Simulation summary

At the optB88-vdW//rev-vdW-DF2 level, Mo(CH2CHCH2)Cp(CO)2 adsorbed on Mo(321) precovered with 10.8 O per nm² (1.67 nm² cell) (remark: the same calculation in rev-vdW-DF2 missed its lab check on clean surfaces; an adsorbed state may be short-lived; it may split as it lands; an adsorbate's ring lies on the surface, and has nearly left its metal; it binds differently on the clean surface) shows a ΔΔE_ads vs. clean surface (positive = weaker binding) of 4.11 eV.

According to optB88-vdW//rev-vdW-DF2, CH₂OH(ads) on Ru(0001) with an initial acetylacetonate coverage of 2.5 per nm² (1.59 nm² cell, acac: acetylacetonate) (remark: the same calculation in rev-vdW-DF2 missed its lab check on clean surfaces; the clean surface's cell may differ in width) has a ΔΔE_ads vs. clean surface (positive = weaker binding) of 0.01 eV.